Computed values

Crystal & Space group & System & Method & Remark & Result \\
\hline
orthorhombic Br3Cl3Rb2Zr & #42 & - & MS1 & - & atomic volume 34.0 Å3/atom \\
cubic Ga3Y(111) & #221 & 9.7 Å thick film & DFT-PBEsol & - & electron work function 3.96 eV \\
rhombohedral BaBiO3 & - & Cd at the Bi position (site 2 of 2), on 1 of 6 sublattice sites & DFT-PBEsol & - & DOS near EF (about ±0.4 eV) 0.088 states/eV per atom \\
tetragonal Ca2Ni4P3Zn & #115 & neutral vacancy on the P sublattice (5-fold site), supercell size: 30 atoms & rev-vdW-DF2 & - & DOS near EF (about ±0.4 eV) 0.494 states/eV per atom \\
ZrTa4 & I4/m & Sc substituting for Ta, 1 in 20 & DFT-HSE06 & - & ΔE_sub 0.53 eV \\
triclinic ordered ReS0.5Te1.5 & #2 & freestanding sheet, 1-layer & rVV10 & - & ionization potential (IP) 4.94 eV \\
HgZn2S2Te & Imm2 & Al substituting for Hg, 1 in 5 & DFT-PBEsol & - & DOS near EF (about ±0.4 eV) 0.192 states/eV per atom \\
TiMo6Al & C2/m & neutral O interstitial, 24-atom cell & r2SCAN+D3(BJ)-ATM & - & DOS near EF (about ±0.4 eV) 0.608 states/eV per atom \\
trigonal Bi2O3 & #159 & - & DFT-PBEsol & - & CBM effective mass 0.32 mₑ \\
kesterite Cu2GeTe4Zn & - & Pt at the Cu position (site 2 of 2), on 1 of 8 sublattice sites & DFT-r2SCAN & - & calculated HOMO-LUMO gap 0.000 eV \\
tetragonal BiO8V2Y(100) & #119 & 7.2 Å thick film & HSE12+SOC & - & CBM depth below vacuum 3.58 eV \\
monoclinic F3N2OSr6 & #12 & - & SCAN+rVV10 & - & DOS near EF (about ±0.4 eV) 0.256 states/eV per atom \\
hexagonal Rh3W & #194 & Zn at the Rh position, on 1 of 18 sublattice sites & DFT-r2SCAN & - & ΔE_sub 0.49 eV \\
TaNbCrRu & P4mm & (110) surface, 8.7 Å film & DFT-r2SCAN & - & average nearest-neighbour interatomic distance 2.591 Å \\
triclinic Au2Cu13(010) & #2 & 10.8 Å thick film & DFT-r2SCAN & - & calculated band-gap energy 0.00 eV \\
orthorhombic BeH2O2 & #19 & - & M06-2X & - & calculated maximum bandgap in the neighbourhood of the Fermi energy 9.887 eV; calculated HOMO-LUMO gap 9.887 eV \\
beta-BiFeO3(001) & #62 & 5.4 Å thick film & DFT-r2SCAN & not the ground state & net spin moment 1.00 μ_B/atom \\
KNbO3 & Amm2 & F substituting for O (5-fold site), 1 in 24 & DFT-HSE06 & - & calculated maximum bandgap in the neighbourhood of the Fermi energy 2.778 eV; calculated HOMO-LUMO gap 0.000 eV \\
LiAuH2 & R-3m & (11-20) surface, 11.0 Å film & DFT-r2SCAN & - & E_surf 0.39 J/m^2 \\
rhombohedral AlCoNiPt & #160 & - & MACE-MPA-0 (machine-learned potential) & - & VRH shear modulus G 75.30 GPa; Young's modulus (Voigt–Reuss–Hill average) 199.2 GPa; elastic tensor component C11 292.8 GPa; elastic tensor component C12 135.5 GPa; elastic tensor component C13 125.4 GPa; elastic tensor component C33 330.9 GPa \\
orthorhombic Pd2Ta & #71 & Cu at the Pd position, on 1 of 18 sublattice sites & DFT-r2SCAN & - & DOS near EF (about ±0.4 eV) 0.545 states/eV per atom \\
orthorhombic Mo2Se8TiW & #25 & neutral vacancy on the Mo sublattice (site 2 of 2), supercell size: 24 atoms & r2SCAN+rVV10 & - & DOS near EF (about ±0.4 eV) 0.439 states/eV per atom \\
monoclinic Au9Ca3Sn2 & #12 & Sc at the Ca position (18-fold site), on 1 of 6 sublattice sites & SG4 & - & DOS near EF (about ±0.4 eV) 0.401 states/eV per atom \\
hexagonal GaLaPd2(10-10) & #194 & 11.4 Å thick film & vdW-DF3-opt1 & doubtful: it includes the strain energy of another functional's geometry & E_surf 1.58 J/m^2 \\